Calculated properties

Formula; Symmetry; System; Functional; Adsorption energy of COOH in the RPA [eV]; Adsorption energy of HCOO in the RPA [eV]; Adsorption energy of COOH less that of HCOO in the RPA [eV]
intermetallic YCu6In6; Immm; (011) slab, sites: 1; RPA, on RPBE's structures; -0.45; -1.25; 0.79